DFT results

Compound  Space group  Case  Theory  Remark  Result
conversion of one adsorbed H2O2 to 2 adsorbed OH species on the molybdenum (110) surface precovered by N(CH3)2 at an areal density of 4.5 per nm²  -  slab area 1.12 × 10⁻¹⁴ cm² per cell  harmonic transition-state theory on RPBE//rev-vdW-DF2  the layer rearranges into a higher form than its reference, and a lower one may exist; only an estimate, as no saddle converged; the reactant is unbound in this method, so this means little  log10 of the forward rate constant in s⁻¹ (200 °C) 12.1; log10 of the forward rate constant in s⁻¹ (300 °C) 12.2; log10 of the forward rate constant in s⁻¹ (400 °C) 12.3
distorted cubic TaN(100) without adsorbates  -  C atom (bonded to 3 H and Si; one of 3 alike) of intact adsorbed SiMe3(OMe), coverage 0.65 × 10¹⁴ cm⁻²  RPBE ΔSCF on r2SCAN+rVV10 geometries  not checked against measurements; the thin slab distorts; the surface is metastable, as it has a lower form; the slab is probably too thin, so it may be 0.4 eV off; at best metastable, as a reacted form is lower; a charge-transfer final state, so the main line may lie higher  core-level C 1s binding-energy shift (relative to C bonded to 3 H and Si in gaseous SiMe3(OMe), after adding the adsorbate-free surface's work function) -0.62 eV
ZrN  Fm-3m  [221] tensile deformation with full transverse and shear relaxation  RPBE  -  true tensile stress (at 30% tensile strain) 43.6 GPa; true tensile stress (at 32.5% tensile strain) 43.2 GPa; true tensile stress (at 35% tensile strain) 42.5 GPa
lithium and titanium co-doped zinc blende GaN, 12.5 at.% Li and 25 at.% Ti on the cation sublattice  -  zero pressure, one Ga30Ti12Li6N48 SQS  HSE06 on r2SCAN+rVV10 geometries  this method missed its lab check  calculated band gap (counting any defect levels) 1.6 eV
hydroxylated m-HfO2(-111) termination (per nm²: 2.3 terminal OH, 2.3 μ-OH, 2.3 H2O)  -  N atom (in C12H33HfN4; bonded to 2 C and Hf, and to Hf of the surface) of reacted Hf(NEtMe)4 (turned into C12H33HfN4 (with H from the slab, on Hf and O)), coverage 0.76 × 10¹⁴ cm⁻²  r2SCAN ΔSCF on r2SCAN+rVV10 geometries  not checked against measurements; other products may be lower  core-level N 1s binding-energy shift (relative to N bonded to 2 C and Hf in gaseous Hf(NEtMe)4) -0.15 eV; initial-state part of the N 1s shift (relative to N bonded to 2 C and Hf in gaseous Hf(NEtMe)4) 0.95 eV; final-state (screening) part of the N 1s shift (relative to N bonded to 2 C and Hf in gaseous Hf(NEtMe)4) -1.10 eV
3C polytype of SiC (F-43m) with oxygen substituting for 6.25% of the silicon at a dopant density of 3.0×10²¹ cm⁻³  -  neutral dopants in a periodic supercell, undoped r2SCAN lattice parameters, C2v site symmetry, without SOC  TASK on r2SCAN geometries  not checked against measurements  magnetic moment per dopant 2 μB; magnetic moment on O 0.14 μB; magnetic moment on O's neighbors 0.86 μB
yttrium and silicon co-doped monoclinic ZrO2 (P21/c) on 12.5% and 6.25% of cation sites respectively, with 3.12% of O sites vacant for charge compensation  -  zero pressure, one Zr26Y4Si2O62 SQS  DFT (PBEsol)  not checked against measurements  mean optical permittivity 4.93
additional zinc atom in the amorphous Nb2O5 matrix  -  defect charge +2, energetically preferred site of each cell, arithmetic mean over cells  DFT (r2SCAN)  this method missed its lab check; a learned potential made the glass  distance from Zn to its nearest atom 1.96 Å
perovskite SrHfO3 with 6 Sn for Hf in 8 formula units  -  one quasi-random cell, stress-free, space group P-1, pseudocubic axes a ≤ b ≤ c, single domain at 0 K and fixed strain  DFT (PBEsol)  the same calculation in r2SCAN+rVV10 missed its lab check  lowest principal static permittivity 17.8; middle principal static permittivity 19.7; highest principal static permittivity 20.1
TiF4(gas) + Si2Cl6(gas) + 5 H2(gas) → TiSi2(solid) + 6 HCl(gas) + 4 HF(gas)  -  -  r2SCAN+rVV10//rev-vdW-DF2  this method missed its lab check, putting depositions too far uphill  electronic reaction energy 8.83 eV; reaction free energy with each gas at 1 bar (200 °C) 6.92 eV; reaction free energy with each gas at 1 bar (300 °C) 6.47 eV; reaction free energy with each gas at 1 bar (400 °C) 6.03 eV
Ru(0001), with a full layer of H in fcc hollows  -  surface Ru atom (bonded to 3 H and 9 Ru, and to Hf of the adsorbate; level with the adsorbate-free surface's top heavy atom) beside reacted Hf(OEt)4 (turned into C8H21HfO4 (with H from the slab, on Ru)), coverage 0.63 per nm²  r2SCAN on r2SCAN+rVV10 geometries  other products may be lower  Bader charge of Ru (ground state) 0.18 e; Bader charge of Ru (with the core hole, counting its charge) -0.13 e
cubic SiC (3C, F-43m) doped with 7.6×10²⁰ cm⁻³ V (1.56% of the Si sites)  -  without spin-orbit coupling, r2SCAN cell size and shape kept as before doping, periodically spaced neutral dopants, local point group -42m  LAK on r2SCAN geometries  not checked against measurements; another form is close in energy, and other methods may prefer it  calculated mean energy of the second-lowest majority-spin V d level in the gap (above the valence band edge) 2.11 eV; calculated bottom of the second-lowest majority-spin V d level in the gap (above the valence band edge) 2.04 eV; calculated top of the second-lowest majority-spin V d level in the gap (above the valence band edge) 2.14 eV; filling of the second-lowest majority-spin V d level in the gap 0.0 %; share on V of the second-lowest majority-spin V d level in the gap 85 %
InAlP2 (P-4m2) with Se on 1.56% of the P sites (3.4×10²⁰ cm⁻³)  -  ordered alloy, periodic array of neutral dopants, at the undoped r2SCAN lattice, no spin-orbit coupling  DFT (r2SCAN)  not checked against measurements  band velocity relative to the undoped band's (corrected for the array's band folding, at the Fermi surface) 0.99; spectral weight kept by the unfolded band (at the Fermi surface) 93 %; share of the band on Se (at the Fermi surface) 2.2 %; share of the band on the replaced atom before doping (at the Fermi surface) 0.6 %
am-SiO2 with a surface F concentration of 4.1 at./nm²  -  surface O atom (bonded to 2 Si, and to Hf of the adsorbate; 0.5 Å below the adsorbate-free surface's top heavy atom) beside intact adsorbed Hf(OMe)4, coverage 0.69 × 10¹⁴ cm⁻²  PBEsol ΔSCF on r2SCAN+rVV10 geometries  its lab check passed, but had no case like this; one small patch, and a learned potential made the glass; the surface is metastable, as it has a lower form; at best metastable, as a reacted form is lower  core-level O 1s binding energy (from the vacuum level of the adsorbate-free surface, calibrated to one measured line) 538.53 eV; core-level O 1s binding-energy shift (relative to the substrate's own line) -0.25 eV
BN  F-43m  interstitial B, net spin 0 μB at charge +1 and 1 μB at charge 0, in a metastable form at charge 0  DD-r2SCAN  -  mass-weighted displacement ΔQ between the charge states (+1/0) 0.89 amu^½ Å; largest displacement of an atom between the charge states (+1/0) 0.20 Å
α-Al2O3  -  C–Zn complex (C_O–Zn_Al), charge +2, C1 symmetry, local vibrational mode: the highest of 2  DFT (r2SCAN)  its lab check passed, but had no case like this  isotope shift of the harmonic wavenumber (¹³C in place of ¹²C at the defect's C) -25.7 cm-1
a-Ga-Zn-O (cation ratio Ga:Zn = 1:5)  -  O atom (neighbours Ga at 1.92 Å (which has 4 O), Zn at 1.93 Å (4 O), Zn at 2.10 Å (4 O), Zn at 2.13 Å (4 O)), defect-free, melt-quenched sample 5  LAK ΔSCF on r2SCAN geometries  not checked against measurements; a learned potential made the glass  core-level O 1s binding-energy shift (relative to its element's mean in the defect-free film) 0.14 eV
MoS2  -  recoiling Mo atom, 2H polytype, bonded to 6 S, 150-atom cell at 0 K, at r2SCAN+rVV10's lattice, kicked about 3° off [-1010], 38° from pointing at a bonded neighbour, on a line that passes 1.5 Å from the S atom 1.9 Å ahead, one trajectory after a recoil of 42.8 eV  PBEsol on r2SCAN geometries  not checked against measurements; run without spin, though a magnetic state lies lower  energy stored in the relaxed damage 8.83 eV
Ge(001)-(2×1) with all other surface sites capped by H  -  reaction B2H6(g) → BH3* + BH3(g) (dissociative adsorption; one BH3 stays on the Ge atom) at the two atoms of one dimer (bare Ge and bare P), slab model with a 2.56 nm² lateral cell  RPBE//r2SCAN+rVV10  r2SCAN+rVV10 missed its lab check on barriers; a lower path may exist; no saddle was found; the path ends above the lowest product, and the step's own rise may be far lower  overall barrier (largest rise from any state to a later one, desorption included) 1.38 eV
SiO2 on Si0.75Ge0.25(110) strained to Si  -  O vacancy (charge 0; 0.6 Å into the amorphous SiO2 from the interface; nearest its centre are Si at 1.2 Å, Si at 1.3 Å and O at 2.3 Å) in a stack  PBEsol on HSE06 geometries  atoms' shifts narrowly missed their lab check; one small model of the interface  initial-state O 1s binding-energy shift caused by the defect (one atom 3.6 Å from the defect's centre) -0.05 eV; initial-state O 1s binding-energy shift caused by the defect (mean over 2 atoms 3.7 Å from the defect's centre) 0.01 eV; initial-state O 1s binding-energy shift caused by the defect (one atom 3.9 Å from the defect's centre) 0.00 eV; initial-state Si 2p binding-energy shift caused by the defect (one atom 4.0 Å from the defect's centre) 0.02 eV
a-In-Zn-O (cation ratio In:Zn = 2:1)  -  O atom (neighbours Zn at 1.96 Å (which has 4 O), In at 2.18 Å (5 O), In at 2.19 Å (6 O), In at 2.20 Å (5 O); 2.42 Å from the defect) at an O vacancy (charge +2; the missing O was bonded to 2 In and 2 Zn; nearest metals Zn at 2.1 Å, In at 2.4 Å, Zn at 2.5 Å, In at 2.7 Å and In at 3.2 Å)  LAK with a full core hole on r2SCAN geometries  such values missed their lab check; a learned potential made the glass  shift of the onset of the O K-edge absorption (relative to the same atom without the defect) -0.47 eV; shift of the centroid of the O K-edge absorption (relative to the same atom without the defect) -0.08 eV
La2Si2O7 glass  -  one N2 molecule, min.-energy site, 1 cell, d(center–nearest atom) = 2.74 Å in pristine glass, min. contact d(N···O) = 2.70 Å  rev-vdW-DF2 on r2SCAN+rVV10 geometries  not checked against measurements; a learned potential made the glass  solution energy (from the free gas, negative if bound) -0.13 eV
amorphous In-Zn oxide (In:Zn = 1:1)  -  Zn atom (bonded to 4 O at 1.90 to 2.06 Å) (the highest in coupling of 3 such), defect-free, quenched sample 6  r2SCAN with semicore states  such values missed their lab check; a learned potential made the glass  quadrupole coupling C_Q of ⁶⁷Zn 31.2 MHz
polar orthorhombic (Pca21) ZrO2 with Ga on 6.25% of the cation sites and compensating vacancies on 1.56% of the O sites  -  clamped to the polar phase's (001) plane at +2% biaxial strain, in its own lowest orientation, one quasi-random Zr30Ga2O63 cell  DFT (LDA)  not checked against measurements  calculated band gap (counting any defect levels) 3.5 eV
near-interface Si-O bond in amorphous SiO2/β-Ga2O3(-201)  -  1.7 Å into the amorphous SiO2 from interface 1, total charge 0, reaction: Si-O + H2 → Si-H + H-O  DFT (r2SCAN)  one path at one site in one model; the bonds that change differ from those named; an end point may not be fully relaxed; more than one step, with one saddle converged; not checked against measurements  reverse barrier 1.57 eV
clean (110) surface of tungsten  -  Cl atom (bonded to Si, and to W of the surface) of intact adsorbed SiH2Cl2, coverage 0.88 × 10¹⁴ cm⁻²  RPBE ΔSCF on r2SCAN+rVV10 geometries  its lab check passed, but had no case like this; at best metastable, as a reacted form is lower  core-level Cl 2p3/2 binding energy (from the Fermi level, calibrated to one measured line) 198.94 eV
wurtzite GaN  P63mc  Fe on Ga's site next to Sn on Ga's site, charge +1, spin 5/2, about Cs symmetry, nucleus: Ga with 4 N at 1.95 Å, 3.18 Å from the atom with the most spin  DD-PBE0 on HSE06 geometries  the isotropic part lacks core polarization  isotropic ⁶⁹Ga hyperfine coupling a 5.31 MHz; axial ⁶⁹Ga hyperfine coupling b (A∥ = a + 2b) 1.23 MHz
calcium-doped Hf0.5Zr0.5O2, monoclinic P21/c polymorph, 6.25% cation-site substitution, 3.12% of O sites vacant as compensation  -  epitaxial constraint: polar phase (111), biaxial strain 0%, orientation of lowest energy for this phase, 1 SQS, Hf15Zr15Ca2O62  HSE06 on r2SCAN+rVV10 geometries  not checked against measurements; the monoclinic phase is strongly distorted  energy relative to the polar Pca21 film 25.9 meV per formula unit
Cu(acac)2 adsorbed on Al-terminated θ-CuAl2(001) precovered with 16.4 H per nm²  -  1.83 nm² cell, acac: acetylacetonate  rev-vdW-DF2  this method missed its lab check on clean surfaces; the surface itself rearranges; the layer rearranges into a higher form than its reference, and a lower one may exist; may include a further rebuilding of the surface  adsorption energy (negative if bound) -4.18 eV
clean (110)-oriented GaAs surface  -  reaction Ga(C2H5)3(g) → Ga(C2H5)2* + C2H5* (dissociative adsorption; Ga(C2H5)2 goes to the As atom and C2H5 to the Ga atom) at two top atoms that face each other across a trough (bare Ga and bare As), slab model with a 1.35 nm² lateral cell  rev-vdW-DF2//r2SCAN+rVV10  r2SCAN+rVV10 missed its lab check on barriers  activation barrier (from the adsorbed state) 0.04 eV; transition-state energy (relative to the separated reactants) -1.02 eV; reverse barrier 0.18 eV; overall barrier (largest rise from any state to a later one) 0.04 eV
diamond (C)  -  substitutional Os dopant, charge -1, spin 1/2, about C3v symmetry, nucleus: C with 4 C at 1.50 to 1.56 Å and 1 Os at 2.49 Å, 2.49 Å from the atom with the most spin, mean of 3 alike  r2SCAN on HSE06 geometries  -  net spin on the atom (in its Voronoi cell) 0.011 electrons
fluorinated rutile SnO2(110) (9.3 F/nm²)  -  top Sn atom (originally bonded to 5 O and 1 F) carrying 2 Me2amd (the surface has 2 F fewer; Me2amd = N,N'-dimethylacetamidinate), periodic surface cell, 1.29 nm² in area  r2SCAN+rVV10  a state may be metastable; sensitive to the slab's thickness  Bader charge of the Sn atom 2.52 e; total Bader charge of the ligands -0.80 e; outward displacement of the Sn atom 0.34 Å; length of the Sn atom's shortest bond to the surface 2.10 Å; number of the Sn atom's remaining bonds to the surface 5